{"compound": "AlAs3Ga2Ge3O18 (0001)", "space_group": "P312", "system": "against: GaN", "method": "band alignment in DD-RSH-CAM (as a correction to r2SCAN+rVV10)", "barrier for electrons from GaN by DD-RSH-CAM [eV]": -3.01, "barrier for holes from GaN by DD-RSH-CAM [eV]": 4.90, "limiting barrier from GaN by DD-RSH-CAM [eV]": -3.01}